Simulation summary

[PET-OMAD-S (machine-learned potential)] Hg2SeTe in P3m1, #156, +1.5% uniaxial strain parallel to [1-100]: frequency of the lowest Γ-point optical mode (negative values denote imaginary frequencies) = 13.54 cm-1
[LDA] PbAt2 in P63mc, +1.2% uniaxial strain along [11-20]: frequency of the lowest Γ-point optical mode (negative values denote imaginary frequencies) = 14.30 cm-1
[PBEsol] CdHfN2 in R-3m, #166, (0001) biaxial strain, ε = +0.8%: frequency of the lowest Γ-point optical mode (negative values denote imaginary frequencies) = 62.22 cm-1, one-third of the trace of the high-frequency dielectric tensor = 9.670, long-wavelength index of refraction (isotropic average) = 3.110, n_e − n_o = -0.255
[PET-OMat-S (machine-learned potential)] CaHfNb2B8 in Immm, #71: frequency of the lowest Γ-point optical mode (negative values denote imaginary frequencies) = 159.4 cm-1
[r²SCAN] MnCoZn4 in P4/mmm, #123, -3% [100] uniaxial strain, lateral dimensions fixed (remark: doubtful): frequency of the lowest Γ-point optical mode (negative values denote imaginary frequencies) = 96.17 cm-1
[PBEsol] Sc2ZnGeO6 in R3, #146: frequency of the lowest Γ-point optical mode (negative values denote imaginary frequencies) = 101.6 cm-1, one-third of the trace of the high-frequency dielectric tensor = 4.711, long-wavelength index of refraction (isotropic average) = 2.170, n_e − n_o = -0.050
[SevenNet-l3i5 (machine-learned potential)] La2Ni3Si in P-6m2, #187: frequency of the lowest Γ-point optical mode (negative values denote imaginary frequencies) = 63.56 cm-1
[r2SCAN+D3(BJ)] InVO4 in I4_1/a, #88, lattice fixed to that of ScVO4: frequency of the lowest Γ-point optical mode (negative values denote imaginary frequencies) = 144.7 cm-1, one-third of the trace of the high-frequency dielectric tensor = 5.368, long-wavelength index of refraction (isotropic average) = 2.317, n_e − n_o = -0.121
[vdW-DF3-opt1] KCdP in P6_3/mmc, #194: frequency of the lowest Γ-point optical mode (negative values denote imaginary frequencies) = 51.14 cm-1
[SevenNet-0 (machine-learned potential)] Mg2CoSn in P6_3/mmc, #194, +1% uniaxial strain parallel to [11-20]: frequency of the lowest Γ-point optical mode (negative values denote imaginary frequencies) = 77.51 cm-1
[PBEsol] Cd3Mg2SeTe4 in R3m, #160: frequency of the lowest Γ-point optical mode (negative values denote imaginary frequencies) = 19.80 cm-1
[rVV10] WRe2S2Se4 in Cm: frequency of the lowest Γ-point optical mode (negative values denote imaginary frequencies) = 74.04 cm-1
[PBEsol] Ta3Au in Pm-3n, #223, lattice fixed to that of Hf3Au: frequency of the lowest Γ-point optical mode (negative values denote imaginary frequencies) = 56.06 cm-1
[PBEsol] LiRuF6 in P312, #149, (11-20) biaxial strain, ε_∥ = +3%, ε_⊥ = 0: frequency of the lowest Γ-point optical mode (negative values denote imaginary frequencies) = 101.8 cm-1
[r²SCAN] Cd2Be2S3Se in Amm2: frequency of the lowest Γ-point optical mode (negative values denote imaginary frequencies) = 48.48 cm-1, one-third of the trace of the high-frequency dielectric tensor = 5.555, long-wavelength index of refraction (isotropic average) = 2.357
[PBEsol] Sr2CaCo3Si6 in C2/m, #12: frequency of the lowest Γ-point optical mode (negative values denote imaginary frequencies) = 85.08 cm-1
[PET-OMat-S+D3(BJ) (machine-learned potential)] Rb2PdH6 in Fm-3m, #225: frequency of the lowest Γ-point optical mode (negative values denote imaginary frequencies) = 77.42 cm-1
[PBEsol] MgZrRu4 in F-43m, +3% biaxial strain in the (001) plane: frequency of the lowest Γ-point optical mode (negative values denote imaginary frequencies) = 81.79 cm-1
[PET-OMAD-S+D3(BJ) (machine-learned potential)] In4GaAlAs6 in P3m1: frequency of the lowest Γ-point optical mode (negative values denote imaginary frequencies) = 27.90 cm-1, mean phonon thermal conductivity κ_ph at a temperature of 300 K = 9.893 W/m·K, κ_L perpendicular to c at 300 K = 10.85 W/m·K, c-axis phonon thermal conductivity κ_ph at T = 300 K = 7.986 W/m·K, orientation-averaged phonon thermal conductivity at 300 K for isotopically pure material = 9.918 W/m·K
[r²SCAN] RhCo5 in P4/mmm: frequency of the lowest Γ-point optical mode (negative values denote imaginary frequencies) = 106.1 cm-1
[rVV10] InGaSe2 in P3m1, #156, 0.5 GPa: frequency of the lowest Γ-point optical mode (negative values denote imaginary frequencies) = 21.08 cm-1
[PBEsol] LaPtSbO6 in P312, #149: frequency of the lowest Γ-point optical mode (negative values denote imaginary frequencies) = 118.7 cm-1, one-third of the trace of the high-frequency dielectric tensor = 4.965, long-wavelength index of refraction (isotropic average) = 2.228, n_e − n_o = -0.230
[r²SCAN] perovskite Ti3AlC, (001) biaxial strain, ε = +1.2%: frequency of the lowest Γ-point optical mode (negative values denote imaginary frequencies) = 214.1 cm-1
[MACE-MPA-0 (machine-learned potential)] delafossite AgInO2 in R-3m, #166, +2% uniaxial strain parallel to [11-20]: frequency of the lowest Γ-point optical mode (negative values denote imaginary frequencies) = 74.25 cm-1